1. tetragonal MnPt₂Cu (I4/mmm, tetragonal): r2SCAN meta-GGA electrons per atom (filled shells, Mn 3d) 5.5, band centre from the Fermi level (filled shells, Mn 3d) -2.98 eV, electrons per atom (filled shells, Pt 5d) 9.1, band centre from the Fermi level (filled shells, Pt 5d) -3.35 eV, electrons per atom (filled shells, Cu 3d) 9.8, band centre from the Fermi level (filled shells, Cu 3d) -2.41 eV
2. monoclinic AgBiSnTe₃ (P2₁/m, monoclinic): r2SCAN+rVV10 electrons per atom (filled shells, Ag 4d) 9.9, band centre from the valence band top (filled shells, Ag 4d) -4.27 eV, electrons per atom (filled shells, Bi 6s) 2.0, band centre from the valence band top (filled shells, Bi 6s) -10.82 eV, electrons per atom (filled shells, Bi 6p) 2.6, electrons per atom (filled shells, Sn 5s) 1.9
3. cubic Cu₃Co₃Te₂O₁₂ (I2₁3, cubic): r2SCAN+U electrons per atom (filled shells, Te 5p) 1.3, band centre from the valence band top (filled shells, Te 5p) -6.32 eV, electrons per atom (filled shells, O 2p) 5.1, band centre from the valence band top (filled shells, O 2p) -3.52 eV
4. CeIrAlH2 (P63/mmc): r2SCAN meta-GGA electrons per atom (filled shells, Al 3p) 1.9, band centre from the Fermi level (filled shells, Al 3p) -2.68 eV, electrons per atom (filled shells, H 1s) 1.1, band centre from the Fermi level (filled shells, H 1s) -5.97 eV